First-principles data

Within r2SCAN+D3(BJ), ordered Zr0.25Ti0.75Se3 (space group Cm, #8) is found to have a formation energy referenced to the P21/m phases of ZrSe3 and TiSe3 of 8.526 meV per atom.